Computed values

α-cristobalite SiO2(101) with 4.9 single silanols per nm², band of the antisymmetric B-O stretch of OH bonded to B (one mode per cell) at the reacting site before the step B-O-H* + Hf(NMe2)4 → B-O-Hf(NMe2)3* + HNMe2 (earlier: BCl3 binds at O-H and loses Cl as HCl, then H2O replaces the grafted group's Cl with OH, releasing HCl (twice)), 1.6 nm² cell by r²SCAN+rVV10 => average bond length for the stretching mode 1.371 Å, axial component of the bond's Cartesian interatomic force constant 28.7 eV/Å²